DFT results

TeO2 with an amorphous structure, reaction Te-O + HF → Te-F + H-O of one molecule with one Te-O bond, product state for one 2.22 Å Te–O bond chosen for a low-energy transition state, attacked Te bonded to 4 O, leaving O bonded to 2 Te with a bond angle of 132° by r2SCAN+rVV10 (remark: a learned potential made the glass; other bonds change too; the molecule splits at another bond first) -> QTAIM charge of the attacked Te center 2.39 e, net atomic charge of the leaving O from Bader analysis -1.25 e, Bader effective charge of the F atom originating from the molecule -0.76 e, AIM charge on the hydrogen atom being transferred 0.64 e